- Cd2OTe in No. 122: the relaxation of a second structure type (r2SCAN+rVV10) calculated change of the functional's gap to the α-NaFeO2-type form -0.06 eV, change of volume to the α-NaFeO2-type form -16.7 %
- chalcopyrite InLiTe2: the relaxation of a second structure type (r2SCAN+rVV10) calculated change of the functional's gap to the α-NaFeO2-type form -1.93 eV, change of volume to the α-NaFeO2-type form -17.7 %
- In2BiAs in I-42d: the relaxation of a second structure type (r2SCAN+rVV10) calculated change of the functional's gap to the α-NaFeO2-type form 0.00 eV, change of volume to the α-NaFeO2-type form -19.3 %